Simulation summary

With HSE06, we obtain for the neutral Va_Se defect (site 1 of 2) in In8Te3Se2S3 (Cm, No. 8) (supercell of 48 atoms) a density of states within about 0.4 eV of the Fermi level of 0.251 states/eV per atom.
Calculations on Sc substituting for Hf (site 2 of 2) in Hf4ZnGeC2 (P-6m2) (1 in 16) with HSE06 yield a density of states within about 0.4 eV of the Fermi level of 0.316 states/eV per atom.
With BEEF-vdW, we obtain for Ba9Ga4 (I4/m) a density of states within about 0.4 eV of the Fermi level of 1.164 states/eV per atom.
With v2-sregTM, we obtain for a neutral Sn-on-Pt antisite (12-fold site) in Pt5AlSn (P4/mmm) (28-atom cell) a density of states within about 0.4 eV of the Fermi level of 0.263 states/eV per atom.
With PBEsol, we obtain for the Pb_Mg defect in MgSc4Ag2Zn (R-3m, No. 166) (1 in every 4 substituted) a density of states within about 0.4 eV of the Fermi level of 1.029 states/eV per atom.
Calculations on N substituting for O (site 1 of 4) in HfW2TiO8 (Imm2) (12.5% N) with LDA yield a density of states within about 0.4 eV of the Fermi level of 0.544 states/eV per atom.
Calculations on Nb5AlSn2 (C2/c, No. 15) with PBEsol (remark: doubtful: the k-mesh, or the interpolation on it, may be too coarse) yield a density of states within about 0.4 eV of the Fermi level of 0.626 states/eV per atom.
With MS-PBEl, we obtain for MgScTiS4 (Imma, No. 74) a density of states within about 0.4 eV of the Fermi level of 0.212 states/eV per atom, a spin polarisation near the Fermi level of 97.67 % and a largest spin moment on one atom of 0.868 μB.
Calculations on the neutral Ru_i defect in LaTa2Ru3 (P4/mmm, No. 123) (supercell of 24 atoms) with r2SCAN yield a density of states within about 0.4 eV of the Fermi level of 0.587 states/eV per atom.
Calculations on Ti8GaC4 (C2/m) with LDA yield a density of states within about 0.4 eV of the Fermi level of 0.636 states/eV per atom.
Calculations on the B_C defect in Mo2AlC (R3m, No. 160) (dopant: B, 25%) with r2SCAN yield a density of states within about 0.4 eV of the Fermi level of 0.519 states/eV per atom.
Calculations on MoN (Cmcm) with vdW-DF-cx yield a density of states within about 0.4 eV of the Fermi level of 0.407 states/eV per atom.
Calculations on Ru substituting for V (site 1 of 3) in V5S8 (C2/m) (1 in 10) with optB88-vdW yield a density of states within about 0.4 eV of the Fermi level of 0.622 states/eV per atom, a spin polarisation near the Fermi level of 10.52 %, a net spin moment of the cell of 1.583 μB and a largest spin moment on one atom of 1.435 μB.
Calculations on the neutral N_i defect in Ir3B2 (Fdd2, No. 43) (supercell of 30 atoms) with HSE06 yield a density of states within about 0.4 eV of the Fermi level of 0.308 states/eV per atom.
With vdW-DF2, we obtain for the Hf_V defect in ZrVGe (I4/mmm, No. 139) (1 in every 10 substituted) a density of states within about 0.4 eV of the Fermi level of 0.663 states/eV per atom.
Calculations on the neutral Va_Sb defect (5-fold site) in BaAgCuSb2 (P4/nmm, No. 129) (supercell of 30 atoms) with r2SCAN yield a density of states within about 0.4 eV of the Fermi level of 0.341 states/eV per atom.
Calculations on NbMo2Se6 (Cm) with HSE03 yield a density of states within about 0.4 eV of the Fermi level of 0.318 states/eV per atom.
With rVV10, we obtain for the Hf_Sn defect in TiSnSe4 (P-1, No. 2) (1 in every 4 substituted) (remark: doubtful: the cells may differ in a second way, such as a distortion that only some of them made, so their differences needn't come from the stated change) a density of states within about 0.4 eV of the Fermi level of 0.377 states/eV per atom.
Calculations on the C_N defect (next to 6 Sc) in ZrSc3N4 (Pm-3m, No. 221) (1 in every 16 substituted) with r2SCAN (remark: doubtful) yield a density of states within about 0.4 eV of the Fermi level of 0.136 states/eV per atom.
Calculations on the neutral Va_Cu defect (next to 3 Ag, 2 Au and 3 Sn) in Au4AgCu2Sn5 (P3m1, No. 156) (supercell of 36 atoms) with r2SCAN yield a density of states within about 0.4 eV of the Fermi level of 0.376 states/eV per atom.
With PBEsol, we obtain for Sc3Ge4 (Cmcm) a density of states within about 0.4 eV of the Fermi level of 0.367 states/eV per atom.
With PBEsol, we obtain for La3YPo4 (Pm-3m, No. 221) a density of states within about 0.4 eV of the Fermi level of 0.741 states/eV per atom, a highest zone-centre vibration of the computed cell of 140.2 cm⁻¹, a shear modulus (Hill average) of 13.74 GPa, a Young's modulus (Hill average) of 38.06 GPa and a Poisson's ratio (Hill average) of 0.385.
With WC, we obtain for ZnNi2Se4 (I4_1/amd, No. 141) a density of states within about 0.4 eV of the Fermi level of 0.620 states/eV per atom.
Calculations on Sr2PdZn5 (P2_1/m, No. 11) with r2SCAN yield a density of states within about 0.4 eV of the Fermi level of 0.448 states/eV per atom.
Calculations on a neutral W-on-Ta antisite in TaNb3W2C3 (P3m1) (36-atom cell) with r²SCAN+SOC yield a density of states within about 0.4 eV of the Fermi level of 0.368 states/eV per atom.
Calculations on the Mn_Cr defect in CrWN2 (Cm, No. 8) (1 in every 8 substituted) with SOGGA yield a density of states within about 0.4 eV of the Fermi level of 0.443 states/eV per atom, a spin polarisation near the Fermi level of -5.20 %, a net spin moment of the cell of 0.684 μB and a largest spin moment on one atom of 3.292 μB.
Calculations on the neutral Nb_Ti defect in TiNbWN3 (P3m1, No. 156) (supercell of 24 atoms) with PBEsol yield a density of states within about 0.4 eV of the Fermi level of 0.211 states/eV per atom.
Calculations on the Si_N defect (site 1 of 5) in InAl5N5As (P3m1, No. 156) (1 in every 15 substituted) with HSE06 yield a density of states within about 0.4 eV of the Fermi level of 0.050 states/eV per atom.
With TM, we obtain for a neutral Sc-on-Sb antisite in Sc6Sb2As3Te (C2/m) (36-atom cell) a density of states within about 0.4 eV of the Fermi level of 0.464 states/eV per atom.
With r2SCAN, we obtain for the Ru_In defect in InBi (P4/nmm, No. 129) (1 in every 16 substituted) a density of states within about 0.4 eV of the Fermi level of 0.408 states/eV per atom.
Calculations on Ba2Ga3Si (Fmmm, No. 69) with r2SCAN yield a density of states within about 0.4 eV of the Fermi level of 0.422 states/eV per atom.
With LAK, we obtain for Mg2CdY3Cu3 (Amm2, No. 38) a density of states within about 0.4 eV of the Fermi level of 0.728 states/eV per atom.